Simulation summary

* SiClBr<sub>2</sub>⁺ formation from gaseous SiFClBr<sub>2</sub>⁺ by neutral loss of F: ωB97M-V//ωB97X-D3(BJ) (remark: not checked against measurements) energy change on dissociation at 0 K 3.43 eV
* the reaction cyclo[CCCHCHCHCH]* → cyclo[CCCCHCHCH]* + H* on Al-terminated RuAl(100): harmonic transition-state theory on rev-vdW-DF2 (remark: this method missed its lab check on barriers) log10 k<sub>f</sub>(200 °C) in s⁻¹ -2.7, log10 k<sub>f</sub>(300 °C) in s⁻¹ 0.0, log10 k<sub>f</sub>(400 °C) in s⁻¹ 1.9, log10 of the reverse reaction rate per site in s⁻¹ at unit coverages and 300 °C 4.5
* reaction SiF2I* → SiFI* + F* on Si-terminated ZrSi2(021) (axes c < a < b): harmonic transition-state theory on rev-vdW-DF2 (remark: this method missed its lab check on barriers) log10 k<sub>f</sub>(200 °C) in s⁻¹ 3.5, log10 k<sub>f</sub>(300 °C) in s⁻¹ 5.1, log10 k<sub>f</sub>(400 °C) in s⁻¹ 6.2, log10 of the reverse reaction rate per site in s⁻¹ at unit coverages and 300 °C 3.6
* ordered PbZr<sub>0.5</sub>Ti<sub>0.5</sub>O<sub>3</sub> (No. 160), substitutional arsenic impurity at the titanium site (AsTi): DD-RSH-CAM (remark: this method missed its lab check) most positive stable charge state 1 e, lowest stable defect charge state -1 e
* reaction SiCl* + H* → HCl* + Si* on Si-terminated C54-TiSi2(111): optB88-vdW//rev-vdW-DF2 (remark: not checked against measurements; the surface itself rearranges) reaction energy with each species adsorbed separately 1.03 eV
* PF_ads → F_ads + P_ads on the (110) surface of molybdenum: harmonic transition-state theory on optB88-vdW//rev-vdW-DF2 (remark: the same calculation in rev-vdW-DF2 missed its lab check on barriers) log10 k<sub>f</sub>(200 °C) in s⁻¹ 7.5, log10 k<sub>f</sub>(300 °C) in s⁻¹ 8.4, log10 k<sub>f</sub>(400 °C) in s⁻¹ 9.0, log10 of the reverse reaction rate per site in s⁻¹ at unit coverages and 300 °C -1.5
* fluorinated m-ZrO<sub>2</sub>(-111) with 18.0 F/nm², top Zr atom (originally bonded to already come out onto the surface, 6.4 Å from its site, and has 6 F) carrying 1 py (py = pyridine), after surface restructuring, in a cell of 1.33 nm²: r2SCAN+rVV10 (remark: includes a rearrangement of the surface; the surface has many rebuilt forms, and lower ones may exist; the surface is metastable, as it has a lower form) Zr Bader charge 2.81 e, overall QTAIM (Bader) charge of the ligands 0.18 e, Δz(Zr), outward positive -0.38 Å, shortest Zr–surface bond length 2.09 Å, number of surface bonds retained by the Zr atom 3
* amorphous SiO<sub>2</sub> film surface carrying 4.1 fluorine atoms per nm², reaction Si* + F* + C2H6(g) → Si(C2H5)* + HF(g) at a top Si atom (originally bonded to 3 O and 1 F), 1.45 nm^2 surface supercell: HSE06-D3(BJ)//r2SCAN+rVV10 (remark: not checked against measurements; one patch of a glass that a learned potential made) reaction energy ΔE for taking up the ligand 1.30 eV
* Ru (0001), bare, reaction HfCp2Cl2 → C10H9Cl2Hf* + H* (by C-H scission; HfCp2Cl2 = dichlorobis(cyclopentadienyl)hafnium) at a full inhibitor layer of acetylacetone (enol) (bound by Hacac → C5H7O2* + ½ H2; 2.5 per nm²), less one molecule per cell,, supercell area 1.57 nm², p<sub>gas</sub> = 10 Pa: transition-state theory on optB88-vdW//r2SCAN+rVV10 (remark: not checked against measurements; with estimated vibrations) activation energy for reaction out of the adsorbed state from the Arrhenius equation at 250 °C 1.00 eV, base-10 logarithm of the unimolecular rate constant from the adsorbed state in s⁻¹ at 250 °C 3.5, log10(k<sub>rev</sub>/s⁻¹) at 250 °C 10.1, log10 of the reactive sticking probability at 250 °C -3.4
* α-Al<sub>2</sub>O<sub>3</sub>, substitutional carbon impurity at the oxygen site neighboring a substitutional silicon impurity at the aluminum site (CO–SiAl), charge -3, C1 symmetry, local vibrational mode: the 2nd highest of 2: PBEsol at r2SCAN's lattice (remark: its lab check passed, but had no case like this) ω<sub>harm</sub> 946 cm-1
* InGaZnO<sub>4</sub> in the amorphous state, O atom (bonded to 2 In and 1 Ga; 3.06 Å from the defect) at interstitial H (charge +1; as a hydroxyl; nearest metals In at 2.4 Å, In at 2.6 Å, Ga at 2.9 Å, In at 3.0 Å and Ga at 3.1 Å): HSE06 on r2SCAN geometries (remark: such values missed their lab check; a learned potential made the glass) C_Q (e²qQ/h) of ¹⁷O -4.12 MHz
* the gas-phase dissociation SiF2(NEtMe)⁺ → SiF(NEtMe)⁺ + F: ωB97M-V//ωB97X-D3(BJ) (remark: not checked against measurements) energy change on dissociation at 0 K 6.01 eV
* amorphous In-Ga-Zn oxide (In:Ga:Zn = 1:3:2), O atom (bonded to 1 In, 1 Ga and 2 Zn at 1.88 to 2.21 Å), defect-free, quenched sample 7: HSE06 on r2SCAN geometries (remark: such values missed their lab check; a learned potential made the glass) C_Q (e²qQ/h) of ¹⁷O -2.35 MHz
* otherwise clean pseudomorphic Si<sub>0.5</sub>Ge<sub>0.5</sub>(001)-2×1 on Si (−2.0% in-plane strain), reaction BH2* → BH* + H* (decomposition of an adsorbed fragment; the group's H moves to a surface Si atom that is three or more bonds from its site, and its B atom bonds to a surface Si atom that is two bonds from its site) at the two atoms of one dimer (Si-BH2 and Si-H), periodic surface cell, 2.36 nm²: r2SCAN+rVV10 (remark: a state with two lone dangling bonds may have a lower, spin-polarized form; one random arrangement of the alloy; the surface rearranged as it relaxed) new H-Si bond length in the product 1.49 Å, new B-Si bond length in the product 1.98 Å
* the reaction CNH* → NH* + C* on Si-terminated Mo3Si(110): RPBE//rev-vdW-DF2 (remark: not checked against measurements) reaction energy with each species adsorbed separately 0.34 eV
* layered hexagonal (held flat) AlN with Ga on 16.7% of the cation sites, stress-free, one quasi-random Al40Ga8N48 cell: r2SCAN+rVV10 effective coordination number (ECN) of Al 4.6, mean interatomic distance from Al to its bonded neighbors 1.944 Å, effective coordination number (ECN) of Ga 4.5, mean interatomic distance from Ga to its bonded neighbors 1.983 Å, effective coordination number (ECN) of N 4.6, mean interatomic distance from N to its bonded neighbors 1.950 Å